First-principles data

Calculations on MgZn<sub>4</sub>HgO<sub>6</sub> (space group C2) with r2SCAN+D3(BJ)-ATM (remark: doubtful: the cell and its end members may not have kept one structure) yield an energy relative to the composition-weighted average of Mg<sub>5</sub>HgO<sub>6</sub> and Zn<sub>5</sub>HgO<sub>6</sub> in their C2/m forms of -0.154 meV atom⁻¹.